Simulation summary

Calculations on the gas-phase dissociative ionization e⁻ + MoCl5(NHMe) → MoCl4(NHMe) + Cl⁺ + 2 e⁻ with r2SCAN-D4//ωB97X-D3(BJ) (remark: not checked against measurements) yield a thermochemical threshold at 0 K of 14.66 eV.

Calculations on the gas-phase ion-pair formation e⁻ + C2F3Br → CF2CBr⁺ + F⁻ + e⁻ (parent molecule: bromotrifluoroethylene) with PBE0-D3(BJ)//ωB97X-D3(BJ) (remark: not checked against measurements; a ground state's spin is unsure) yield a thermochemical threshold at 0 K of 10.96 eV.